Calculated properties

Li2TaNbO6 [R3] / PBEsol / enthalpy of formation: -2.73 eV atom⁻¹
Ge2In2O5 [P-3m1, #164] / MACE-MPA-0 (machine-learned potential) (remark: doubtful: it includes the strain energy of another functional's geometry) / enthalpy of formation: -1.21 eV atom⁻¹
Ba2HfMnO6 [P4/mmm, #123] / LDA (remark: not the ground state; doubtful: it includes the strain energy of another functional's geometry) / enthalpy of formation: -3.08 eV atom⁻¹
vacancy-ordered double perovskite Br6Rb2Se [Fm-3m, #225] / PBE / enthalpy of formation: -1.03 eV atom⁻¹
C2Hf3NTa3 [P3, #143] / r2SCAN / enthalpy of formation: -0.85 eV atom⁻¹
As2GaIn2N [Imm2, #44] / PET-MAD-S 1.6 (machine-learned potential) / enthalpy of formation: -0.13 eV atom⁻¹
Ba2NbO6Ti [P4/mmm, #123] / PBEsol / enthalpy of formation: -3.11 eV atom⁻¹
Ge2Sc2Te5 [P3m1, #156] / r2SCAN (remark: doubtful: it includes the strain energy of another functional's geometry) / enthalpy of formation: -0.76 eV atom⁻¹
SbB7N8 [Amm2] / rev-vdW-DF2 / enthalpy of formation: -0.68 eV atom⁻¹
Ni4Pt [C2/m, #12], FM / PBE (remark: doubtful: it includes the strain energy of another functional's geometry) / enthalpy of formation: -0.01 eV atom⁻¹
AlGaHg2S4 [I-4, #82] / PBE / enthalpy of formation: -0.38 eV atom⁻¹
α-Ga4GeO8 / r2SCAN (remark: doubtful: it includes the strain energy of another functional's geometry) / enthalpy of formation: -2.02 eV atom⁻¹
HgPbSSe [R3m, #160] / PBEsol / enthalpy of formation: -0.20 eV atom⁻¹
GaIn2O6Sc [R3, #146] / PBE / enthalpy of formation: -2.03 eV atom⁻¹
HfZrNbN3 [P21/m] / revTPSS (remark: doubtful: it includes the strain energy of another functional's geometry) / enthalpy of formation: -1.59 eV atom⁻¹
GeMgO6Zn4 [P3m1, #156] / MACE-MPA-0 (machine-learned potential) / enthalpy of formation: -1.64 eV atom⁻¹
Al3AsIn2P4 [R3m, #160] / MACE-MPA-0 (machine-learned potential) / enthalpy of formation: -0.43 eV atom⁻¹
BrI3Sr2 [P3m1, #156] / LDA (remark: doubtful: it includes the strain energy of another functional's geometry) / enthalpy of formation: -2.14 eV atom⁻¹
AlN2Sc [Pmmn, #59] / PBE / enthalpy of formation: -1.48 eV atom⁻¹
Al2As3BiIn2 [Pm, #6] / PBEsol / enthalpy of formation: -0.17 eV atom⁻¹
Ga4N3P [Imm2, #44] / LDA / enthalpy of formation: -0.14 eV atom⁻¹
CaCuO2 [P4/mmm] / PBEsol / enthalpy of formation: -1.88 eV atom⁻¹
In2NP [P-4m2, #115] / r2SCAN / enthalpy of formation: -0.07 eV atom⁻¹
Hg3SeTe3Zn [P4/mmm, #123] / MACE-MPA-0 (machine-learned potential) / enthalpy of formation: -0.06 eV atom⁻¹
AsGaIn3Sb3 [Pmm2, #25] / LDA (remark: doubtful: it includes the strain energy of another functional's geometry) / enthalpy of formation: -0.10 eV atom⁻¹
AlF6LiZn [P312, #149] / PBE / enthalpy of formation: -2.96 eV atom⁻¹
Ca2OsO4 [Cmce] / PBEsol (remark: doubtful) / enthalpy of formation: -2.16 eV atom⁻¹
LaLu5Al2O12 [Cm] / SevenNet-0 (machine-learned potential) / enthalpy of formation: -3.51 eV atom⁻¹
O4TiV [Pc, #7] / LDA (remark: doubtful: it includes the strain energy of another functional's geometry) / enthalpy of formation: -3.05 eV atom⁻¹
O3PbZr [Amm2, #38] / TPSS (remark: doubtful: it includes the strain energy of another functional's geometry) / enthalpy of formation: -2.56 eV atom⁻¹
MnFeCo2Ni4 [Pmm2] / PBE (remark: doubtful: it includes the strain energy of another functional's geometry) / enthalpy of formation: -0.05 eV atom⁻¹
WMo3Te8 [Pm] / PBE (remark: doubtful: it includes the strain energy of another functional's geometry) / enthalpy of formation: -0.20 eV atom⁻¹